MgCd4Zn3O8 (space group Pm), -2.4% uniaxial strain along [001] by LDA -> directionally averaged hole effective mass (harmonic mean) 0.288 mₑ, E_strained − E_unstrained 1.701 meV/atom, σ (uniaxial, tension positive) -1.644 GPa
monoclinic ScYSi2O7 (space group C2) by r²SCAN (remark: doubtful) -> directionally averaged hole effective mass (harmonic mean) 2.328 mₑ
monoclinic lithium metatitanate, -1% (100) biaxial strain by PBE (remark: doubtful) -> directionally averaged hole effective mass (harmonic mean) 1.557 mₑ
Rh2O3(II)-type indium oxide by PBEsol (remark: doubtful) -> directionally averaged hole effective mass (harmonic mean) 2.067 mₑ
tetragonal PbZrBa2O6 (space group P4/mmm), uniaxial [001] strain of -3% by GLLB-SC (remark: doubtful) -> directionally averaged hole effective mass (harmonic mean) 0.628 mₑ
CaCl2 (space group R-3m), on the lattice of CdCl2 by LDA -> directionally averaged hole effective mass (harmonic mean) 1.047 mₑ
monoclinic SnGe4Te5 (space group Cm), -1.2% (001) biaxial strain by r²SCAN -> directionally averaged hole effective mass (harmonic mean) 0.156 mₑ, E_strained − E_unstrained 2.198 meV/atom, average in-plane stress (tensile positive) -0.985 GPa
tetragonal ZnCdTe2 (space group P-4m2), -1% (001) biaxial strain by PW91 -> directionally averaged hole effective mass (harmonic mean) 0.153 mₑ, E_strained − E_unstrained 1.027 meV/atom, average in-plane stress (tensile positive) -0.502 GPa
monoclinic ZnMg2CdS3Se (space group Cm), -2.4% (001) biaxial strain by PBEsol+D3(BJ) -> directionally averaged hole effective mass (harmonic mean) 0.469 mₑ, E_strained − E_unstrained 4.763 meV/atom, average in-plane stress (tensile positive) -1.409 GPa
trigonal Al3P2As (space group P3m1), shear strain of +1.12% between the [11-20] and [1-100] directions by PBEsol -> directionally averaged hole effective mass (harmonic mean) 0.352 mₑ, E_strained − E_unstrained 0.390 meV/atom, shear stress σ_s 0.534 GPa
tetragonal BST50 (space group P4/mmm) by PBE (remark: doubtful) -> directionally averaged hole effective mass (harmonic mean) 1.167 mₑ
Y2Si2O7 (space group P21/m), +1% uniaxial strain along [100] by revPBE -> directionally averaged hole effective mass (harmonic mean) 4.412 mₑ
ScBi2SbTe6 (space group R3m), -1.2% biaxial strain in the (0001) plane by PBE+D3(BJ) -> directionally averaged hole effective mass (harmonic mean) 0.125 mₑ, E_strained − E_unstrained 2.073 meV/atom, average in-plane stress (tensile positive) -0.874 GPa
wolframite-type MgWO4 (space group P2/c), +0.8% biaxial strain in the (100) plane by r²SCAN (remark: doubtful) -> directionally averaged hole effective mass (harmonic mean) 3.839 mₑ
cubic GeSiO4 (space group F-43m), lattice parameters set to SnSiO4 values by PBEsol (remark: doubtful) -> directionally averaged hole effective mass (harmonic mean) 1.831 mₑ
monoclinic AlGa5In2N8 (space group Cm), +1.5% (100) biaxial strain by PBE -> directionally averaged hole effective mass (harmonic mean) 0.378 mₑ, E_strained − E_unstrained 5.627 meV/atom, average in-plane stress (tensile positive) 4.606 GPa
rhombohedral Hf3Si3N8 (space group R3), shear strain of +2.25% between the [0001] and [1-100] directions by PBEsol -> directionally averaged hole effective mass (harmonic mean) 1.546 mₑ, E_strained − E_unstrained 1.304 meV/atom, shear stress σ_s 1.608 GPa
monoclinic ZnHgS2 (space group P2), uniaxial [001] strain of +2.4% by r²SCAN -> directionally averaged hole effective mass (harmonic mean) 0.775 mₑ
orthorhombic Ti2ZrHfS8 (space group Cmm2) by GFN1-xTB (tight binding) (remark: doubtful: the gap is so narrow that the bands may be inverted) -> directionally averaged hole effective mass (harmonic mean) 0.296 mₑ
orthorhombic NaIO2Br2 (space group Cmcm) by PBEsol -> directionally averaged hole effective mass (harmonic mean) 1.895 mₑ
tetragonal TaAlScKO6 (space group P4mm) by PBE (remark: doubtful) -> directionally averaged hole effective mass (harmonic mean) 1.632 mₑ
orthorhombic Zn2CdCaO4 (space group Amm2), +1.5% (010) biaxial strain by PBEsol -> directionally averaged hole effective mass (harmonic mean) 0.578 mₑ, E_strained − E_unstrained 3.104 meV/atom, average in-plane stress (tensile positive) 2.457 GPa
InAl4P3As2 (space group R3m), +0.8% biaxial strain in the (0001) plane by PBE -> directionally averaged hole effective mass (harmonic mean) 0.291 mₑ, E_strained − E_unstrained 1.406 meV/atom, average in-plane stress (tensile positive) 1.230 GPa
Ta3NbO10 (space group Pmm2), +4.5% uniaxial strain along [001], other dimensions held by r²SCAN -> directionally averaged hole effective mass (harmonic mean) 2.032 mₑ, E_strained − E_unstrained 27.21 meV/atom, σ (uniaxial, tension positive) 10.06 GPa
cubic barium titanate (space group Pm-3m), shear strain of +5.4% between the [110] and [001] directions by LDA (remark: doubtful) -> directionally averaged hole effective mass (harmonic mean) 0.562 mₑ
orthorhombic Zr2HfO6 (space group Immm), at p = 3 GPa by PBEsol (remark: doubtful) -> directionally averaged hole effective mass (harmonic mean) 0.702 mₑ
MgZnSe2 (space group Cm), +1.2% uniaxial strain along [001] by PBE -> directionally averaged hole effective mass (harmonic mean) 0.376 mₑ, E_strained − E_unstrained 0.311 meV/atom, σ (uniaxial, tension positive) 0.688 GPa
rhombohedral NbTaKNaO6 (space group R3) by LDA (remark: doubtful) -> directionally averaged hole effective mass (harmonic mean) 1.966 mₑ
cubic titanium orthosilicate (space group F-43m) by PBE (remark: doubtful) -> directionally averaged hole effective mass (harmonic mean) 1.642 mₑ
Na2SO (space group P31m) by LDA -> directionally averaged hole effective mass (harmonic mean) 2.683 mₑ
tetragonal AlYScN3 (space group I4mm) by PBE -> directionally averaged hole effective mass (harmonic mean) 0.411 mₑ
orthorhombic TaPb2BiO6 (space group Pmm2) by PBEsol -> directionally averaged hole effective mass (harmonic mean) 1.370 mₑ